DFT results

Within r2SCAN+rVV10//rev-vdW-DF2, the loss of one O atom from adsorbed MoO₂Br₂ to the Mo(321) surface, leaving MoOBr₂* and O*, at a CO precoverage of 7.2 per nm² (simulation cell of 1.11 nm² in the surface plane) (remark: the same calculation in rev-vdW-DF2 missed its lab check on clean surfaces' barriers; the layer rearranges into a higher form than its reference, and a lower one may exist; it may split as it lands) is found to have a forward activation barrier from the adsorbed reactant of 0.48 eV.

the reaction Zr(CH3)Cp2Cl* → ZrCp2Cl* + CH3* on Al-terminated D023-ZrAl3(110) was studied in optB88-vdW//rev-vdW-DF2 (remark: the same calculation in rev-vdW-DF2 missed its lab check; only an estimate, as no saddle converged), where its forward activation barrier from the adsorbed reactant equals 0.62 eV.

Within RPBE//rev-vdW-DF2, dissociation of adsorbed NiI₂ into NiI* and I* on Al-terminated NiAl(100) (remark: the top lies below the separated reactants or products) is found to have a forward activation barrier from the adsorbed reactant of -0.01 eV.

Within optB88-vdW//rev-vdW-DF2, the reaction Ir(EtCp)(CO)2* → Ir(cyclo[C(CHCH3)CHCHCHCH])(CO)2* + H* on Ir(111) precovered with 7.4 O per nm² (simulation cell of 1.61 nm² in the surface plane) (remark: the same calculation in rev-vdW-DF2 missed its lab check on clean surfaces' barriers) is found to have a forward activation barrier from the adsorbed reactant of 0.96 eV, an apparent activation barrier, referenced to the gas-phase reactant of -0.95 eV and a change in transition-state energy from the clean surface, with both energies relative to the gas of 2.04 eV.

Within rev-vdW-DF2, the reaction Al(dmap)Cl* → AlCl* + dmap* on Al/Cu-terminated η2-CuAl(001) (axes b < c < a) (dmap: 1-dimethylamino-2-propoxide) (remark: this method missed its lab check; DFT didn't follow the whole path) is found to have a forward activation barrier from the adsorbed reactant of 1.34 eV.

Within r2SCAN+rVV10//rev-vdW-DF2, the reaction SiH3Cl* → SiH2Cl* + H* on Ni/Si-terminated NiSi(111) precovered with 1.9 dmap per nm² (1.54 nm² cell, dmap: 1-dimethylamino-2-propoxide) (remark: the same calculation in rev-vdW-DF2 missed its lab check on clean surfaces' barriers; the layer has a lower arrangement that the search missed) is found to have a forward activation barrier from the adsorbed reactant of 0.18 eV and an apparent activation barrier, referenced to the gas-phase reactant of -0.67 eV.

the cleavage of CH₃CH₂I* into CH₃CHI* and H* on the (0001) face of ruthenium predosed with 1.9 chd per square nanometre (1.59 nm² cell, chd: 1,3-cyclohexadiene) was studied in RPBE//rev-vdW-DF2 (remark: only an estimate, as no saddle converged; further bonds break past the saddle; the top lies below the separated reactants or products), where its forward activation barrier from the adsorbed reactant equals 0.77 eV.

Within optB88-vdW//rev-vdW-DF2, Rh(hfac)(CO)₂* → Rh(hfac)(CO)* + CO* on Rh(211) at 5.6 O per nm² precoverage (1.78 nm² cell, hfac: hexafluoroacetylacetonate) (remark: the same calculation in rev-vdW-DF2 missed its lab check on clean surfaces' barriers) is found to have a forward activation barrier from the adsorbed reactant of 0.20 eV and an apparent activation barrier, referenced to the gas-phase reactant of -1.99 eV.

the reaction Hf(cyclo[CCHCHCHCH])(NH)Cl* → Hf(cyclo[CCHCHCHCH])Cl* + NH* on Hf/N-terminated HfN(100) was studied in RPBE//rev-vdW-DF2, where its forward activation barrier from the adsorbed reactant equals 2.08 eV.

SiH₂Cl₂(ads) → SiH₂Cl(ads) + Cl(ads) on Si-terminated CoSi₂(111) at a Cp precoverage of 4.0 nm⁻² (simulation cell of 1.49 nm² in the surface plane) was studied in optB88-vdW//rev-vdW-DF2 (remark: the same calculation in rev-vdW-DF2 missed its lab check on clean surfaces' barriers; the layer has a lower arrangement that the search missed; the barrier may be too low, as DFT didn't follow the whole path), where its forward activation barrier from the adsorbed reactant equals 1.72 eV and its apparent activation barrier, referenced to the gas-phase reactant equals 1.14 eV.

the reaction SiCl₃* → SiCl₂* + Cl* on Ni-terminated δ-Ni₂Si(100) (axes b < a < c) precovered with 5.7 SiCl per nm² (simulation cell of 1.05 nm² in the surface plane) was studied in RPBE//rev-vdW-DF2 (remark: the layer rearranges into a higher form than its reference, and a lower one may exist), where its forward activation barrier from the adsorbed reactant equals 0.13 eV, its Ea,rev (from separately adsorbed products) equals 0.94 eV and its change in transition-state energy from the clean surface, with both energies relative to the gas equals 1.59 eV.

the reaction Cu(hfac)(cod)* → Cu(CF3C(O)CC(CF3)O)(cod)* + H* on Al-terminated θ-CuAl2(001) precovered with 3.8 CH3 per nm² (1.83 nm² cell, cod: 1,5-cyclooctadiene, hfac: hexafluoroacetylacetonate) was studied in optB88-vdW//rev-vdW-DF2 (remark: the same calculation in rev-vdW-DF2 missed its lab check on clean surfaces' barriers; the surface itself rearranges; a bond is so stretched that an adsorbate may be little more than its pieces; an adsorbed state may be short-lived; it may split as it lands; the search may have missed a lower arrangement of the layer), where its forward activation barrier from the adsorbed reactant equals 2.64 eV.

Within RPBE//rev-vdW-DF2, the reaction CH3CH2CH2CH2* → CH3CH2CH2CH* + H* on Mo/Si-terminated tetragonal MoSi2(110) is found to have a forward activation barrier from the adsorbed reactant of 0.86 eV.